{"compound": "SrNiO3", "space_group": "P63mc", "method": "PBEsol+DMFT", "theoretical band gap [eV]": 1.9}
{"compound": "Li14Mn2O9", "space_group": "P-3", "system": "+3% biaxial strain in the (0001) plane, other dimensions held", "method": "HISS", "theoretical band gap [eV]": 4.7}
{"compound": "Ru5Rh", "space_group": "C2/m", "system": "-1.2% biaxial strain in the (001) plane", "method": "r²SCAN", "theoretical band gap [eV]": 0.0}
{"compound": "SeO2", "space_group": "P1", "method": "BEEF-vdW", "theoretical band gap [eV]": 3.2}
{"compound": "Zr2TiPt4Si4", "space_group": "Immm", "system": "+2.4% uniaxial strain along [010]", "method": "PBEsol+DMFT", "theoretical band gap [eV]": 0.0}
{"compound": "Ge2SeTe", "space_group": "Pmn2_1", "system": "-1.2% biaxial strain in the (010) plane", "method": "evGW0@r2SCAN", "theoretical band gap [eV]": 0.5}
{"compound": "FeCo4Al5", "space_group": "P4/mmm", "method": "PBEsol", "theoretical band gap [eV]": 0.0}
{"compound": "Cu2Ni", "space_group": "P-3m1", "method": "WC", "theoretical band gap [eV]": 0.0}
{"compound": "In8Al2As8BiSb", "space_group": "Pm", "method": "HSE06", "theoretical band gap [eV]": 0.2}
{"compound": "Y2AsBi", "space_group": "P4/mmm", "method": "BLYP", "theoretical band gap [eV]": 0.0}
{"compound": "RbKNaAuF6", "space_group": "F-43m", "method": "r²SCAN", "theoretical band gap [eV]": 0.0}
{"compound": "SrSbAsO6", "space_group": "P312", "system": "+1.5% shear strain between [1-100] and [0001]", "method": "HSE06", "theoretical band gap [eV]": 5.0}